DFT results

crystal	method	remark	result
the reaction Al(N(CH3)2)3I* → Al(N(CH3)2)3* + I* on Al-terminated θ-CuAl2(001)	rev-vdW-DF2	-	Al-I distance in the transition state (breaking bond) 2.83 Å; magnitude of the transition state's imaginary frequency (rigid slab) 36 cm-1; net Bader charge on the adsorbate in the transition state -1.09 e; zero-point correction to the forward barrier -0.05 eV
dissociation of adsorbed Al(C₂H₅)I into Al(C₂H₅)* and I* on Al-terminated Al₃Ta(110)	rev-vdW-DF2	the saddle has no imaginary mode on a rigid slab	Al-I distance in the transition state (breaking bond) 4.97 Å; zero-point correction to the forward barrier -0.01 eV
dissociation of adsorbed AlFI₃ into AlFI₂* and I* on Al-terminated Al₃Ti(110)	rev-vdW-DF2	-	Al-I distance in the transition state (breaking bond) 2.73 Å; magnitude of the transition state's imaginary frequency (rigid slab) 58 cm-1; net Bader charge on the adsorbate in the transition state -0.97 e; zero-point correction to the forward barrier -0.02 eV
the reaction AlHI* → AlH* + I* on Al/Sc-terminated Al3Sc(111)	rev-vdW-DF2	-	Al-I distance in the transition state (breaking bond) 3.13 Å; magnitude of the transition state's imaginary frequency (rigid slab) 67 cm-1; net Bader charge on the adsorbate in the transition state -0.63 e; zero-point correction to the forward barrier -0.04 eV